Computed values

## Ti_Hf in an MIM capacitor (monoclinic HfO₂(010) dielectric, Mo(110) electrodes, 5.6 extra O/nm²), interface 1, m-HfO₂ side, 3.2 Å from the electrode's surface plane, site bonded to 7 O, 9.4×10¹³ /cm²
LAK results
remark: one site in one model; not checked against measurements
formation energy at the electrode's Fermi level (against hcp Ti and hcp Hf): 1.15 eV

## interstitial O in a stack of monoclinic HfO2(010) between W(110) electrodes with 5.6 more O per nm², 1.5 Å from the electrode's outer plane at interface 1, 9.4×10¹³ per cm²
LAK results
remark: one site in one model; not checked against measurements
ΔEf at the gate-electrode Fermi level, O₂ molecules as reference: -3.91 eV

## O vacancy in Mo(110)/a-Al₂O₃/Mo(110) with Δn_O = +6.2 nm⁻², site coordinated to 1 Al and 3 Mo, 1.2 Å from the electrode's surface plane at interface 1, 8.9×10¹³ cm⁻²
LAK results
remark: one site in one model; not checked against measurements
ΔEf at the gate-electrode Fermi level, O₂ molecules as reference: 3.83 eV
energy to transfer this site's O into an inner interstitial site of the electrode (negative if energetically favourable): 2.80 eV
O transfer energy from this site to the nearer interface (negative = favourable): -0.83 eV

## La_Hf in a stack of (010)-oriented m-HfO₂ between (001)-oriented TiN electrodes, interface 1, m-HfO₂ side, 10.6 Å from the electrode's surface plane, site bonded to 7 O, 9.4×10¹³ /cm²
LAK results
remark: one site in one model; not checked against measurements
ΔEf at the electrode Fermi energy (reference states: dhcp-La, hcp-Hf): 1.08 eV

## Ti vacancy in a stack of monoclinic ZrO2(010) between TiN(001) electrodes, at interface 1, in the electrode monolayer next to the oxide, with 5 N–defect and 1 O–defect bonds, 9.2×10¹³ cm⁻²
DFT-HSE06 results
remark: one site in one model; includes a wider rearrangement of the stack; a hybrid's energy for a metal is a doubtful reference; not checked against measurements
formation energy at the electrode's Fermi level (against hcp Ti): 4.04 eV

## C on O's site in a stack of amorphous SiO2 between Mo(110) electrodes with 1.8 more O per nm², 1.4 Å from the electrode's outer plane at interface 1, at a site bonded to 2 Mo + 1 Si, 8.9×10¹³ per cm²
DFT-PBEsol results
remark: one site in one model; includes a wider rearrangement of the stack; not checked against measurements
formation energy at the electrode Fermi level, referenced to graphite and molecular O₂: 3.67 eV

## interstitial O in a stack of orthorhombic Hf0.5Zr0.5O2 between W(001) electrodes with 6.0 more O per nm², in the outermost electrode plane at interface 2, 7.5×10¹³ cm⁻²
DFT-HSE06 results
remark: one site in one model; includes a wider rearrangement of the stack; not checked against measurements
ΔEf at the gate-electrode Fermi level, O₂ molecules as reference: -3.05 eV

## V_O defect in the TiN(001)–a-Al₂O₃–TiN(001) sandwich, site in the amorphous Al₂O₃ film with 3 Al bonds, 3.8 Å from the electrode's outermost plane at interface 1, 8.6×10¹³ cm⁻²
DFT-r2SCAN results
remark: one site in one model; includes a wider rearrangement of the stack; not checked against measurements
ΔEf at the gate-electrode Fermi level, O₂ molecules as reference: 5.98 eV
electrode scavenging energy for this O, substituting an interior N that is pushed to or towards the interface, negative if favorable: 6.68 eV
O scavenging energy, site to pre-existing electrode N vacancy (negative if favorable): 1.38 eV
O transfer energy from this site to the nearer interface (negative = favourable): 0.78 eV

## orthorhombic Hf₀.₅Zr₀.₅O₂ MIM capacitor with (111)-oriented TiN electrodes, 5.6 added O atoms per nm² and one N replaced by Cl, at a depth of 0.9 Å into the electrode from interface 1, bonded to 6 Ti, 6.3×10¹³ cm⁻²
DFT-PBEsol results
remark: one site in one model; not checked against measurements
formation energy with EF at the electrode Fermi level, relative to Cl₂ and N₂ molecules: 4.19 eV

## Ta vacancy in a stack of monoclinic HfO2(001) between TaC(001) electrodes, at interface 1, in the electrode monolayer next to the oxide, with 5 C–defect and 1 O–defect bonds, 7.5×10¹³ cm⁻²
LAK results
remark: one site in one model; not checked against measurements
formation energy at the electrode's Fermi level (against bcc Ta): 3.39 eV

## an O vacancy in a stack of amorphous HfO2 between Pt(111) electrodes, 3.5 Å from the electrode's outer plane at interface 1, in the amorphous HfO2, at a site bonded to 3 Hf, 9.9×10¹³ per cm²
DFT-PBEsol results
remark: one site in one model; includes another atom's leaving its site; not checked against measurements
ΔEf at the gate-electrode Fermi level, O₂ molecules as reference: 1.75 eV
energy to transfer this site's O into an inner interstitial site of the electrode (negative if energetically favourable): 2.88 eV

## V_N defect in the TaN(001)–a-Al₂O₃–TaN(001) sandwich, at a depth of 4.4 Å into the electrode from interface 1, bonded to 6 Ta, 8.0×10¹³ cm⁻²
LAK results
remark: one site in one model; includes a wider rearrangement of the stack; not checked against measurements
ΔEf at the gate-electrode Fermi level, N₂ molecules as reference: -0.06 eV

## O_i in the W(110)-electrode/amorphous Al₂O₃/W(110)-electrode stack with 6.2 nm⁻² of excess O, in the electrode, 3.3 Å from interface 1, 8.8×10¹³ cm⁻²
DFT-r2SCAN results
remark: one site in one model; not checked against measurements
ΔEf at the gate-electrode Fermi level, O₂ molecules as reference: 0.38 eV

## F on O's site in a stack of amorphous Al₂O₃ between Pt(111) electrodes, site coordinated to 2 Al and 1 Pt, 2.5 Å from the electrode's surface plane at interface 1, 9.9×10¹³ cm⁻²
DFT-PBEsol results
remark: one site in one model; not checked against measurements
formation energy with EF at the electrode Fermi level, relative to F₂ and O₂ molecules: -0.82 eV

## extra O atom at an interstitial site in an Ru(0001)/a-Al₂O₃/Ru(0001) sandwich, interface 2, 1.4 Å from the electrode's surface plane, 10.5×10¹³ /cm²
LAK results
remark: one site in one model; not checked against measurements
ΔEf at the gate-electrode Fermi level, O₂ molecules as reference: -3.13 eV

## an O vacancy in a stack of amorphous HfO2 between TaN(001) electrodes, 2.1 Å from the electrode's outer plane at interface 1, at a site bonded to 3 Hf + 1 Ta, 8.0×10¹³ per cm²
DFT-PBEsol results
remark: one site in one model; not checked against measurements
ΔEf at the gate-electrode Fermi level, O₂ molecules as reference: 6.08 eV
energy to transfer this site's O into an inner interstitial site of the electrode (negative if energetically favourable): 5.38 eV
O scavenging energy, site to pre-existing electrode N vacancy (negative if favorable): 3.87 eV
O transfer energy from this site to the nearer interface (negative = favourable): 1.14 eV

## H_O in the Ru(0001)/a-SiO₂/Ru(0001) stack with 1.1 excess O per nm², site coordinated to 1 Ru and 1 Si, 1.3 Å from the electrode's surface plane at interface 1, 10.5×10¹³ cm⁻²
LAK results
remark: one site in one model; the defect moves or rebonds away from this site; not checked against measurements
formation energy with EF at the electrode Fermi level, relative to H₂ and O₂ molecules: 2.88 eV

## La on Ru's site in a stack of amorphous HfO2 between Ru(0001) electrodes, site coordinated to 1 Hf and 9 Ru, 1.0 Å from the electrode's surface plane at interface 1, 10.5×10¹³ cm⁻²
DFT-HSE06 results
remark: one site in one model; the defect moves or rebonds away from this site; run without spin; a hybrid's energy for a metal is a doubtful reference; not checked against measurements
ΔEf at the electrode Fermi energy (reference states: dhcp-La, hcp-Ru): -0.04 eV